## FeCdGe$_{2}$As$_{4}$ (space group #82)
LDA results
computed band gap: 0.0 eV

## CdLa$_{2}$MnO$_{6}$ (space group #148)
PBEsol+DMFT results
computed band gap: 2.3 eV